Computed values

r²SCAN+rVV10 predicts that the reaction Cl* + SiHCl3 → H* + SiCl4 on dimerized Si(100)-(2×1) surface saturated with one Cl atom per dimer atom (lateral cell area: 1.18 nm²) (remark: not checked against measurements) has an adsorbed-product state energy with respect to the isolated reactants of -0.32 eV, a ΔE_rxn (separated reactants → separated products) of -0.01 eV and an energy of desorption of the volatile product of 0.31 eV.